First-principles data

Within r²SCAN+rVV10, the MoF6/Ge(100) adsorption system, bare p(2×2) substrate with buckled dimers (adsorbed without dissociation, 0.78/nm²) (remark: partly dissociated, with a bond stretched by over 18%; the gap nearly closes, so it's sensitive to the cell and method) is found to have a shortest bond from adsorbate F to surface Ge of 1.86 Å and a largest change in Mo-F bond length on adsorption of 0.365 Å.